When Be4TeSe3 [Amm2] is calculated with GFN1-xTB (tight binding), the ΔE$_{mix}$ vs. P42/mnm BeSe and P42/mnm BeTe is 34.75 meV per atom.